BaSiO3 [P212121]; DFT-PBE; crystallographic density Dx 4.28 g cm⁻³; atomization energy per atom 6.13 eV atom⁻¹ [lab value: density = 4.4 g/cm³]
layered α-LiAlO₂; r2SCAN+rVV10; crystallographic density Dx 3.45 g cm⁻³; decomposition energy (negative if stable) -89 meV atom⁻¹; atomization energy per atom 5.78 eV atom⁻¹ [lab value: density = 3.401 g/cm³ (α)]